Compound & Space group & Theory & Remark & Energy of mixing from Ba2SiO4 and Pb2SiO4 in the Pnma structure [meV/atom] \\
\hline
BaPb7Si4O16 & Pm & SCAN+rVV10 & doubtful: it includes the strain energy of another functional's geometry & -4.178 \\